Experimentally, Se (hexagonal, P3121) has a band gap of 1.79 eV (polycrystal, 298 K, indirect, from fit to absorption edge, photovoltaic absorption edge). When Se (I4/mmm) is calculated with MN12-SX (remark: doubtful: the cell's symmetry or starting geometry may have kept it from a lower structure), the computed energy band gap is 0.0 eV.